Calculated properties

r²SCAN gives VW₂Ru₉ (#123) a Re εr at 633 nm wavelength of -6.2 and an imaginary permittivity ε″ at 633 nm of 37. r²SCAN gives Sr2Rh5Zn5 (Pmmm) an abs. cross section per particle volume (small sphere in water, 400–700 nm) of 23 μm²/μm³ and an abs. cross section per particle volume (small sphere in water, 700–1350 nm) of 4.7 μm²/μm³. r²SCAN+rVV10 predicts that C₁₄H₁₄N₂O (#2) has an energy above the convex hull of 175 meV per atom, a cohesive energy (E_coh) of 5.02 eV per atom and a density of 1.38 g/cm3. r²SCAN+rVV10 predicts that CuInSe₂ (#156) has a mean atoms-in-molecules (AIM) charge on Cu of 0.41 e, a mean atoms-in-molecules (AIM) charge on In of 1.06 e and a mean atoms-in-molecules (AIM) charge on Se of -0.73 e.